The band of the O-H stretch of OH bonded to Si (one mode per cell) at the reacting site before the step O-SiH2I* + H2O → O-SiH2(OH)* + HI (earlier: SiH2I2 binds at O-H and loses I as HI) on α-cristobalite SiO$_2$(101) with a single-silanol density of 4.9 nm⁻² (1.6 nm² cell) was studied in r²SCAN+rVV10, where its average bond length for the stretching mode equals 0.960 Å and its longitudinal interatomic force constant (Cartesian IFC) of the bond equals 50.4 eV/Å².
The band of the Mo-Cl stretch of Cl bonded to Mo (one mode per cell) at the reacting site before the step O-H* + O-MoO2Cl* → (O)2MoO2* + HCl (earlier: MoO2Cl2 binds at O-H and loses Cl as HCl) on hydroxylated m-HfO$_2$(001) (7.6 μ-OH per nm²) (1.1 nm² cell) was studied in GGA-PBEsol, where its average bond length for the stretching mode equals 2.367 Å.
Within GGA-PBEsol, the band of the symmetric N-H stretch of NH2 bonded to Hf (3 modes per cell) at the reacting site after the step N-HfCl(NH2)2* + NH3 → N-Hf(NH2)3* + HCl (earlier: HfCl4 binds at N-H and loses Cl as HCl, then NH3 replaces the grafted group's Cl with NH2, releasing HCl (twice)) on β-Si$_3$N$_4$(0001) functionalized with NH$_2$ at 6.0/nm² and NH at 6.0/nm² (1.5 nm² cell) (remark: the product may have lower forms) is found to have an average bond length for the stretching mode of 1.023 Å.
Within r²SCAN+rVV10, the band of the antisymmetric Ga-C stretch of CH3 bonded to Ga (one mode per cell) at the reacting site after the step GaMe3 → GaMe2* + Me* on bare (111)-oriented Ir (1.0 nm² cell) (remark: the product may have lower forms) is found to have an average bond length for the stretching mode of 1.991 Å and a longitudinal interatomic force constant (Cartesian IFC) of the bond of 8.8 eV/Å².
Within rev-vdW-DF2, the band of the symmetric W-F stretch of F bonded to W (one mode per cell) at the reacting site after the step O-WF5* + H2O → O-WF4(OH)* + HF (earlier: WF6 binds at O-H and loses F as HF) on amorphous InGaZnO$_4$ with a surface OH density of 6.9 nm⁻² (1.2 nm² cell) (remark: one small patch, and a learned potential made the glass; the product may have lower forms) is found to have an average bond length for the stretching mode of 1.911 Å.
The band of the Si-O stretch of OH bonded to Si (mixed with the bend of OH bonded to Si; one mode per cell) at the reacting site after the step O-H* + HfCl4 → O-HfCl3* + HCl on (OH + H)/Si(100)-(2×1) with one pair on every dimer and all pairs oriented alike along the row (1.2 nm² cell) was studied in GGA-PBEsol (remark: the product may have lower forms), where its average bond length for the stretching mode equals 1.678 Å.
Within rev-vdW-DF2, the band of the symmetric C-H stretch of CH3 bonded to Si (3 modes per cell) at the reacting site after the step SiMe3(NMe2) → SiMe3* + NMe2* on bare (111)-oriented Cu (0.9 nm² cell) (remark: the product may have lower forms) is found to have an average bond length for the stretching mode of 1.105 Å.
The band of the In-Cl stretch of Cl bonded to In (one mode per cell) at the reacting site after the step HfCl4 → HfCl3* + Cl* on uncovered InAs(110) (1.6 nm² cell) was studied in r²SCAN+rVV10 (remark: the product may have lower forms), where its average bond length for the stretching mode equals 2.389 Å.
The band of the C-H stretch of CH3 bonded to Si (the lower in wavenumber of 2 such; one mode per cell) at the reacting site after the step SiMe3* → SiMe2* + Me* (earlier: SiMe3(NMe2) dissociates at its bond to NMe2) on bare (0001)-oriented Ru (1.0 nm² cell) was studied in r²SCAN+rVV10 (remark: the product may have lower forms), where its average bond length for the stretching mode equals 1.116 Å and its longitudinal interatomic force constant (Cartesian IFC) of the bond equals 23.9 eV/Å².
Within GGA-PBEsol, the band of the symmetric Mo-Si stretch of SiH bonded to three Mo (one mode per cell) at the reacting site before the step SiH3* → SiH2* + H* (earlier: SiH4 dissociates at its bond to H) on bare (110)-oriented Mo (1.1 nm² cell) is found to have an average bond length for the stretching mode of 2.528 Å.
Within GGA-PBEsol, the band of the Al-O stretch of OH bonded to two Al (2 modes per cell) at the reacting site after the step O-SiMe3* + ZnEt2 → O-ZnEt* + SiMe3Et (earlier: SiMe3(NMe2) binds at O-H and loses NMe2 as HNMe2) on hydroxylated α-Al$_2$O$_3$(0001) surface with 15.3 bridging OH groups per nm² (1.4 nm² cell) (remark: another conformer than in r2SCAN+rVV10; the product may have lower forms) is found to have an average bond length for the stretching mode of 1.830 Å.
The band of the Mo-O stretch of O bonded to Mo and Ti (mixed with the Ti-O stretch of O bonded to Mo and Ti; the lower in wavenumber of 2 such; one mode per cell) at the reacting site after the step MoO2Cl2 → MoO2Cl* + Cl* on uncovered TiN(100) (1.2 nm² cell) was studied in rev-vdW-DF2 (remark: the product may have lower forms), where its average bond length for the stretching mode equals 1.854 Å.
Within GGA-PBEsol, the band of the C-H stretch of CH3 bonded to N (the lower in wavenumber of 2 such; 2 modes per cell) at the reacting site after the step SiMe3(NMe2) → SiMe3* + NMe2* on bare W(110) (1.1 nm² cell) (remark: the product may have lower forms) is found to have an average bond length for the stretching mode of 1.119 Å.
Within r²SCAN+rVV10, the band of the N-C stretch of CH3 bonded to N (mixed with the N-C stretch of CH2 bonded to C and N; rock of CH3 bonded to C; the highest in wavenumber of 3 such; one mode per cell) at the reacting site after the step Hf(NEtMe)4 → Hf(NEtMe)3* + NEtMe* on p(2×2) buckled-dimer reconstruction of clean Ge(100) (1.3 nm² cell) (remark: the product may have lower forms) is found to have an average bond length for the stretching mode of 1.443 Å, a longitudinal interatomic force constant (Cartesian IFC) of the bond of 21.0 eV/Å² and an assigned motion's contribution to the vibrational band of 40 %.
Within HSE06-D3(BJ), the band of the antisymmetric N-C stretch of CH3 bonded to N (mixed with the rock of CH3 bonded to N; the 3rd highest in wavenumber of 3 such; 2 modes per cell) at the reacting site after the step Hf(NMe2)4 → Hf(NMe2)3* + NMe2* on bare AlN(10-10) (0.9 nm² cell) (remark: the product may have lower forms) is found to have an average bond length for the stretching mode of 1.464 Å.
The band of the antisymmetric Mg-F stretch of F bonded to three Mg (mixed with the Mg-F stretch of F bonded to three Mg; motion of the slab's own bonds; 15 modes per cell) on fluorinated MgO(111), with 13.1 bridging F per nm² (0.9 nm² cell) was studied in GGA-PBEsol, where its average bond length for the stretching mode equals 1.969 Å.